Computed values

When trigonal AcO6SbSn in P-31c is calculated with DFT (r2SCAN), the number of electrons in occupied 6d states per Ac atom is 0.9, the band center ε_6d − E_VBM of occupied Ac states is -2.21 eV, the number of electrons in occupied 5f states per Ac atom is 0.4, the band center ε_5f − E_VBM of occupied Ac states is -1.69 eV, the number of electrons in occupied 5s states per Sn atom is 0.6 and the band center ε_5s − E_VBM of occupied Sn states is -5.67 eV.

We ran r2SCAN+rVV10 on monoclinic HfPbTe4Tl2 in C2/c and found that its shortest Hf–Te distance is 2.87 Å, its shortest Pb–Te distance is 3.20 Å and its shortest Tl–Te distance is 3.34 Å.

When orthorhombic GaSe3SnTl in Cmcm is calculated with r2SCAN+rVV10, the Se 4p projected DOS at the Fermi level (states/eV per Se atom) is 0.007.

We ran DFT (r2SCAN) on monoclinic Pd2Sc in C2/m and found that its shortest Sc–Pd distance is 2.75 Å.

We ran r2SCAN+U+rVV10 on TlAgMnCl6 in P312 and found that its hole effective mass mh* in the (001) plane is 1.7 m0 and its hole mass parallel to the c-axis is 1.3 m0.

We ran DFT (r2SCAN) on trigonal Ca2Pt7Si12 in P-3 and found that its σ_abs/V for a small spherical nanoparticle in water at λ = 400–700 nm is 13 μm²/μm³ and its σ_abs/V for a small spherical nanoparticle in water at λ = 700–1350 nm is 5.8 μm²/μm³.

When RbAgNiF6 in P312 is calculated with r2SCAN+U, the electron density-of-states effective mass is 9.8 m0, the effective conduction band density of states (300 K) is 7.7e+20 cm⁻³, the spacing of the two lowest conduction bands in the spin channel of the CBM is 0.10 eV, the energy offset to the CBM of the other spin channel is 4.23 eV, the valence-band hole effective mass is 41 m0 and the density-of-states mass md* for holes is 17 m0.

When monoclinic Nb2P2V3 in C2/m is calculated with DFT (r2SCAN), the number of electrons in occupied 4d states per Nb atom is 4.4, the centre of gravity of the occupied Nb 4d states with respect to the Fermi energy is -2.53 eV, the number of electrons in occupied 3d states per V atom is 4.0, the centre of gravity of the occupied V 3d states with respect to the Fermi energy is -2.01 eV, the number of electrons in occupied 3p states per P atom is 3.6 and the centre of gravity of the occupied P 3p states with respect to the Fermi energy is -5.14 eV.